Formula, Symmetry, Theory, ΔHf [eV per atom], observed
Sc5GeSb2, Pnma, r²SCAN, -1.0, -
La5Rh4, Pnma, r²SCAN, -0.7, -
CoNi5, P-6m2, r²SCAN, 0.0, -
Sc2BiN, P4/nmm, r²SCAN, -1.4, -
Ca2Ni2Zn, C2/c, r²SCAN, -0.2, -
FePd6Pt5, Immm, r²SCAN, -0.1, -
Ba2Al2Si3, C2/m, r²SCAN, -0.4, -
FrCuZrSe3, Cmcm, r2SCAN+rVV10, -1.3, -
La2Pd6P, R-3m, r²SCAN, -0.9, -
MnFe3, P63/mmc, r²SCAN, 0.1, -
C14H14O3, P-1, r2SCAN+rVV10, -0.2, -
BaPd2Zn, R-3m, r²SCAN, -0.6, -
TiWCr2, Fm-3m, r²SCAN, 0.1, -
MgV2Pt9, P4/mmm, r²SCAN, -0.6, -
BaNiNpO6, C2, r2SCAN+U, -2.4, -
SrMg2Au4Zn, R-3m, r²SCAN, -0.6, -
copper ferrite (CuFe2O4), P4122, r2SCAN+U, -1.4, CuFe2O4 (phase not stated): formation enthalpy -231.35 kcal/mol (298 K)
Sr5Zn2Ga, I4/mcm, r²SCAN, -0.2, -
Ca2RuGaN, P4/mmm, r²SCAN, -0.6, -
Cu6Zn3Si, P21/m, r²SCAN, -0.1, -
C22H32N2NiO10, P1, r2SCAN+rVV10, -0.4, -
V3Ni12Al, P-6m2, r²SCAN, -0.3, -
Sc6Ni2Cu, Immm, r²SCAN, -0.3, -
PbCoHBP2O9, P-1, r2SCAN+U, -2.2, -